Calculated properties

Task: estimate the r2SCAN-D4//PBE0-D3(BJ) result for the gas-phase reaction SiMe3Cl + NH3 → SiMe3(NH2) + HCl.
Answer: reaction enthalpy at 298 K 59.3 kJ/mol

Q: What does rev-vdW-DF2//r2SCAN+rVV10 give for the etch step *Al + *OH + HBr(g) → *Al-Br + H2O(g) (HBr turning OH into H2O) on hydroxylated α-Al2O3(1-102), with 4.1 terminal OH and 4.1 bridging OH per nm² (1.22 nm² supercell) (remark: not checked against measurements; a better way to the gas may need less; no saddle was found)?
A: The overall barrier (largest rise from any state to a later one, desorption included) is 1.40 eV.

Q: What does HSE06 give for monoclinic (P21/c) Hf0.25Zr0.75O2 with Ge on 3.12% of the cation sites (stress-free, one quasi-random Zr24Hf7GeO64 cell) (remark: not checked against measurements)?
A: The shortest edge of the pseudocubic cell is 5.135 Å, the middle edge of the pseudocubic cell is 5.167 Å and the longest edge of the pseudocubic cell is 5.333 Å.

Q: What does r²SCAN give for an O atom (bonded to 3 Ga; 3.88 Å from the defect) at interstitial H (charge -1; as a hydroxyl; nearest metals Ga at 2.5 Å, Ga at 2.5 Å, Ga at 2.8 Å, Ga at 3.0 Å and Ga at 3.0 Å) in amorphous Ga₂O₃ (remark: not checked against measurements; a learned potential made the glass; metals trap two of the electrons, and in HSE06 such forms are almost never as stable as charge +1; includes a lasting rearrangement of the glass; without the cell's charged background, about 0.2 eV higher per unit of positive charge; with the core hole its sign may differ)?
A: The initial-state O 1s binding-energy shift (relative to its element's mean in the defect-free film) is 0.51 eV and the initial-state O 1s binding-energy shift (relative to the same atom without the defect) is 0.08 eV.

Q: What does RPBE give for a Si dangling bond (backed by three Si, a centre of the Pb family) near the interface of SiO₂ layer on Si₀.₇₅Ge₀.₂₅(110) strained to match silicon in-plane (0.9 Å into the Si0.75Ge0.25 from interface 1, total charge 0, reaction: Si• + H2O → Si-OH + H) (remark: one path at one site in one model; the bonds that change differ from those named; the released atom ends up bonded, not free; not checked against measurements)?
A: The energy of the transition state relative to the neutral dangling bond alone and H2O in the gas is 1.13 eV and the energy of the final state relative to the neutral dangling bond alone and H2O in the gas is 0.54 eV.

Task: estimate the ωB97M-V/SMD//B3LYP-D4 with no outer waters result for the monocation [Al(C₄H₅NO₄)(H₂O)₃]⁺ in water solution (octahedral, singlet, ligand bound by 1 amine N and 2 carboxyl O; ligand, in any protonation state: L-aspartate).
Answer: HOMO energy -10.375 eV, LUMO energy (may be a diffuse state) 0.441 eV, continuum solvation energy -507.1 kJ/mol and dipole moment (about the center of mass) 24.54 D

Task: estimate the LAK + Boltzmann transport with a constant mean free path result for hexagonal BaSn₃ [P6₃/mmc] (r2SCAN-relaxed structure) (remark: not checked against measurements).
Answer: transverse orbital magnetoresistance Δρ/ρ (averaged over three axes, with field times mean free path at 100 T nm) 3.0 %, transverse orbital magnetoresistance Δρ/ρ (averaged over three axes, with field times mean free path at 1000 T nm) 60 %, longitudinal orbital magnetoresistance Δρ/ρ (averaged over three axes, with field times mean free path at 100 T nm) 1.5 % and longitudinal orbital magnetoresistance Δρ/ρ (averaged over three axes, with field times mean free path at 1000 T nm) 24 %

Task: estimate the RPBE//rev-vdW-DF2 result for the loss of one H atom from adsorbed CHNCHC to the Co/Si-terminated CoSi(100) surface, leaving CCHNC* and H* (remark: not checked against measurements).
Answer: reaction energy (each species adsorbed separately) 0.32 eV